[PET-OMAD-S (machine-learned potential)] AlCu in R-3m, no. 166: elastic stiffness coefficient c44 = 39.52 GPa, νH = 0.342, polycrystalline P-wave velocity = 5.346 km/s, vt (polycrystal) = 2.620 km/s, Debye temperature derived from elastic moduli = 368.0 K